Computed values

| formula | space group | theory | remark | top optical phonon [cm⁻¹] |
|---|---|---|---|---|
| ScAlO3 | Cm | SevenNet-l3i5+D3(BJ) (machine-learned potential) | without LO-TO splitting | 758 |